DFT results

| formula | space group | case | experiment | functional | work function Φ [eV] |
|---|---|---|---|---|---|
| Nb₂WMo₂ | R-3m | (0001) surface plane, film thickness 4.6 Å | - | r²SCAN | 3.51 |
| FeCo2Pt | Pmmm | (110) surface, 6.3 Å film | - | GGA-PBE | 4.83 |
| face-centered tetragonal In | - | (001) surface plane, film thickness 4.6 Å | In (I4/mmm): work function = 4.09 eV (polycrystal, photoelectric effect) | GGA-PBE | 3.89 |
| RuNiSi₂ | P2₁ | (100) surface plane, film thickness 9.1 Å | - | GGA-PBEsol | 4.55 |